gaseous Ni(OH)(iPr-amd)⁺ (quartet, cation of: (N,N'-diisopropylacetamidinato)(hydroxo)nickel) was studied in B2GP-PLYP-D3(BJ)//ωB97X-D3(BJ) (remark: the doublet is spin-contaminated, so the true gap may differ much; a ground state's spin is unsure), where its electronic energy difference E(doublet) − E(quartet) equals 0.07 eV.